Computed values

Compound	Symmetry	Theory	Remark	Energy of mixing from AgHg3SbO6 and AgHg3BiO6 in the R-3c structure [meV/atom]
Ag2Hg6BiSbO12	R-3	r2SCAN	doubtful: the cell and its end members may not have kept one structure	1.158